First-principles data

1. LiCe2N3 (Immm): r²SCAN shifted to the HSE06 gap n (E ∥ a, λ = 589 nm) 3.26, nb(589 nm) 3.22, refractive index nc at 589 nm 3.13
2. AgZr2F11 (Ibam): r²SCAN shifted to the HSE06 gap n (E ∥ a, λ = 589 nm) 1.50, nb(589 nm) 1.75, refractive index nc at 589 nm 1.82
3. Zn3Te2Se (Cc): r²SCAN+rVV10 shifted to the HSE06 gap nb(589 nm) 2.91, index of refraction at 31° to the a-axis for a wavelength of 589 nm 2.91, index of refraction at 589 nm for light polarized 12° from the c-axis 2.92
4. LiSn(CO3)(PO4) (P2_1/m): r²SCAN shifted to the HSE06 gap nb(589 nm) 1.56, index of refraction at 21° to the a-axis for a wavelength of 589 nm 1.60, index of refraction at 589 nm for light polarized 16° from the c-axis 1.68
5. LiTlPbCl6 (P-31c): r²SCAN+rVV10 shifted to the HSE06 gap index of refraction at 589 nm for light polarized perpendicular to the c-axis 2.12, refractive index nc at 589 nm 2.11
6. HgAs2 (P-3m1): r²SCAN+rVV10 shifted to the HSE06 gap index of refraction at 589 nm for light polarized perpendicular to the c-axis 5.57, refractive index nc at 589 nm 4.36
7. RbOsF6 (R-3): r²SCAN shifted to the HSE06 gap index of refraction at 589 nm for light polarized perpendicular to the c-axis 1.60, refractive index nc at 589 nm 1.61
8. CsTlAg2Cl4 (I222): r²SCAN shifted to the HSE06 gap + SOC n (E ∥ a, λ = 589 nm) 1.98, nb(589 nm) 1.97, refractive index nc at 589 nm 1.92
9. C2H6AlCl3Te (Pbcm): r²SCAN+rVV10 shifted to the HSE06 gap n (E ∥ a, λ = 589 nm) 1.77, nb(589 nm) 1.76, refractive index nc at 589 nm 1.80
10. PdC10N2H8Br2Cl2 (P-1): r²SCAN+rVV10 shifted to the HSE06 gap index of refraction at 46° to the a-axis for a wavelength of 589 nm 1.67, principal refractive index at 589 nm (23° from b) 1.88, index of refraction at 589 nm for light polarized 42° from the c-axis 2.07
11. SrAg2SiSe3S (P1): r²SCAN+rVV10 shifted to the HSE06 gap principal refractive index at 589 nm (48° from b) 2.60, index of refraction at 589 nm for light polarized 53° from the c-axis 2.80, index of refraction at 589 nm for light polarized 55° from the c-axis 2.87
12. Gd5Lu3O12 (I2_12_12_1): r²SCAN shifted to the HSE06 gap n (E ∥ a, λ = 589 nm) 1.98, nb(589 nm) 1.99, refractive index nc at 589 nm 1.98